Computed values

| formula | space group | system | functional | result |
|---|---|---|---|---|
| AuLuGe | P6_3mc, hexagonal | uniaxial strain ∥ [0001]: -0.5% | DFT (PBE) | energy relative to the unstrained cell 0.203 meV/atom; uniaxial stress, positive in tension -0.561 GPa |
| ordered InSe0.75S0.25 | - | nanosheet, +1.6% equibiaxial in-plane strain | PET-OMat-S+D3(BJ) (machine-learned potential) | energy relative to the unstrained cell 3.660 meV/atom; mean in-plane stress, positive in tension 1.025 N/m |